W$_{3}$NbC$_{4}$ in Pm$\bar{3}$m by PET-MAD-S 1.6 (machine-learned potential) (remark: doubtful: the cell and its end members may not have kept one structure) => E$_{mix}$ (ref. NbC and WC, both Fm$\bar{3}$m) -7.601 meV per atom